DFT results

Crystal, Symmetry, System, Theory, Result
TiMoTe4, "P-6m2, #187", "Bi dopant on a Te site (next to 3 Ti), 1 out of 16", LDA, density of states within about 0.4 eV of the Fermi energy 0.505 states/eV per atom
Sr4Al3GaGe4, "P-6m2, #187", -, PBEsol+D3(BJ), density of states within about 0.4 eV of the Fermi energy 0.417 states/eV per atom
Si3C, "P3m1, #156", "B dopant on a C site, 1 out of 9", PBEsol, density of states within about 0.4 eV of the Fermi energy 0.197 states/eV per atom
D019 WIr3, "P6_3/mmc, #194", -, optB88-vdW, density of states within about 0.4 eV of the Fermi energy 0.582 states/eV per atom
Hf2TiN3, P-3m1, "neutral Hf vacancy (site 1 of 2), 48-atom cell", PBE, density of states within about 0.4 eV of the Fermi energy 0.323 states/eV per atom
FeVO3, "R3c, #161", -, r2SCAN+rVV10, density of states within about 0.4 eV of the Fermi energy 0.710 states/eV per atom; spin polarization ratio near the Fermi energy 17.98 %; largest atomic spin magnetic moment 3.878 Bohr magnetons
NiAgCu2, "P2_1/m, #11", "Li dopant on a Cu site (next to 9 Cu and 3 Ni), with 12.5% lithium", PBE, density of states within about 0.4 eV of the Fermi energy 0.577 states/eV per atom
Hf2Zr3CN4, "Cm, #8", "neutral N-site vacancy (site 2 of 4), 30 atoms/cell", LDA, density of states within about 0.4 eV of the Fermi energy 0.299 states/eV per atom